Calculated properties

crystal & symmetry & case & functional & remark & formation enthalpy [eV] \\
\hline
MgLiH$_3$ & R3c, #161 & neutral vacant magnesium site (VMg), relative to the pure elements, supercell of 70 atoms & PBEsol & doubtful: it includes the strain energy of another functional's geometry & 6.05 \\
MoWS$_3$Se & P3m1, #156 & neutral vacant molybdenum site (VMo), relative to the pure elements, supercell of 24 atoms & vdW-DF & doubtful: it includes the strain energy of another functional's geometry & 4.73 \\
CSi$_3$ & P$\bar{4}$m2, #115 & neutral vacant silicon site (VSi) (next to 4 Si), 32-atom host supercell, Si-rich regime & PET-MAD-S 1.6 (machine-learned potential) & - & -1.06 \\
Al2Cu & P-3m1 & neutral C interstitial, 27-atom cell, Cu-rich & LDA & doubtful: it includes the strain energy of another functional's geometry & 1.57 \\
SrBa$_2$Si$_6$ & P$\bar{1}$, #2 & neutral interstitial strontium (Sr$_{\mathrm{i}}$), relative to the pure elements, supercell of 36 atoms & MACE-MPA-0 (machine-learned potential) & - & 2.95 \\
HfSiC$_2$ & P6$_3$mc, #186 & neutral vacant hafnium site (VHf), relative to the pure elements, supercell of 32 atoms & WC & - & 7.55 \\
Al$_3$N$_2$P & P3m1, #156 & neutral phosphorus on the aluminum site (PAl) (next to 3 N), relative to the pure elements, supercell of 24 atoms & revPBE & doubtful: it includes the strain energy of another functional's geometry & 4.40 \\
TiHfO4 & Pmma & neutral Hf vacancy, 24-atom cell, from the pure elements & PET-OMat-S+D3(BJ) (machine-learned potential) & - & 15.86 \\
SnHf$_4$GeSi$_2$O$_{16}$ & P$\bar{4}$m2, #115 & neutral vacant oxygen site (VO) (site 1 of 4), relative to the pure elements, supercell of 24 atoms & PBEsol & doubtful: it includes the strain energy of another functional's geometry & 5.60 \\
ThCr2Si2-type Ru$_2$BaAs$_2$ & - & neutral vacant barium site (VBa), relative to the pure elements, supercell of 25 atoms & PBE & - & 2.93 \\
WB & C2/c, #15 & neutral vacant boron site (VB), 32-atom host supercell, B-rich regime & r2SCAN & doubtful: it includes the strain energy of another functional's geometry & 0.20 \\
AuLi$_2$P & P$\bar{3}$m1, #164 & neutral vacant gold site (VAu), biaxial ε$_∥$ = +1.2%, (0001) plane in the ordered lattice's basis, cell size 72 atoms, μ$_i$ at pure-element values & PBEsol & - & 0.76 \\
HfZrN2 & P4/mmm & neutral N vacancy (next to 4 Hf and 2 Zr), 32-atom cell, from the pure elements & PBE & - & 3.15 \\
Ge$_2$Si & Pm, #6 & neutral vacant silicon site (VSi) (site 1 of 4), 24-atom host supercell, Si-rich regime & PBEsol & doubtful: it includes the strain energy of another functional's geometry & 2.12 \\
SnMg$_2$GeO$_6$ & R3, #146 & neutral vacant tin site (VSn), relative to the pure elements, supercell of 40 atoms & PBE & - & 9.82 \\
FeNiB2 & Amm2 & neutral Fe vacancy, 24-atom cell, from the pure elements & r2SCAN & doubtful: it includes the strain energy of another functional's geometry & 1.45 \\
GaInP$_2$ & P3m1, #156 & neutral vacant phosphorus site (VP) (site 6 of 6), relative to the pure elements, supercell of 36 atoms & MACE-MPA-0+D3(BJ) (machine-learned potential) & - & 1.33 \\
HfSnTe₄ & I-4 & neutral point defect V_Sn, referenced to the elemental phases, 30 atoms per supercell, biaxial ε_∥ = -1.2% in (001) & BLYP & - & 1.31 \\
Fe$_2$O$_3$ & R$\bar{3}$c, #167 & neutral vacant iron site (VFe), 40-atom host supercell, O-rich regime & rSCAN & doubtful: it includes the strain energy of another functional's geometry & -0.46 \\
CoTiSi & P31m, #157 & neutral vacant cobalt site (VCo), relative to the pure elements, supercell of 27 atoms & SevenNet-l3i5 (machine-learned potential) & - & 1.77 \\
rock-salt ScN & - & neutral vacant scandium site (VSc), 32-atom host supercell, Sc-rich regime & PBE & - & 9.15 \\
CaF$_2$ & Fm$\bar{3}$m, #225 & neutral vacant fluorine site (VF), 24-atom host supercell, Ca-rich regime & PBE & doubtful: it includes the strain energy of another functional's geometry & 1.07 \\
InGaNAs & R3m & neutral As-on-Ga antisite, 28-atom cell, from the pure elements & MACE-MPA-0 (machine-learned potential) & - & 1.49 \\
Mn$_2$SSe & R$\bar{3}$m, #166 & neutral vacant manganese site (VMn), relative to the pure elements, supercell of 28 atoms & PBEsol & - & 0.37 \\
MnAu2 & I4/mmm & neutral Au vacancy, 27-atom cell, Mn-rich & vdW-DF-cx & doubtful: it includes the strain energy of another functional's geometry & 2.05 \\
TaNbP2 & Imm2 & neutral Ta vacancy, 36-atom cell, from the pure elements & PBE & doubtful: it includes the strain energy of another functional's geometry & 4.21 \\
Mo$_2$Zr Laves phase & - & neutral vacant molybdenum site (VMo), 24-atom host supercell, Mo-rich regime & PBE & - & 3.34 \\
Hf2ZrSn3N8 & P1 & neutral N vacancy (site 5 of 8), 28-atom cell, from the pure elements & RPBE & doubtful: it includes the strain energy of another functional's geometry & 0.91 \\
Re$_2$C & P6$_3$/mmc, #194 & neutral hydrogen interstitial (H$_{\mathrm{i}}$), 24-atom host supercell, C-rich regime & r2SCAN & - & 0.65 \\
LiSbSe$_2$ & R$\bar{3}$m, #166 & neutral vacant antimony site (VSb), relative to the pure elements, supercell of 28 atoms & PBE+D3(BJ) & doubtful: it includes the strain energy of another functional's geometry & 1.97 \\
SnGaPt$_6$ & P4/mmm, #123 & neutral vacant tin site (VSn), relative to the pure elements, supercell of 32 atoms & PBE & - & 2.70 \\
Sn$_2$SiGeC$_4$ & P$\bar{4}$m2, #115 & neutral tin on the silicon site (SnSi), relative to the pure elements, supercell of 32 atoms & PBE & doubtful: it includes the strain energy of another functional's geometry & 2.49 \\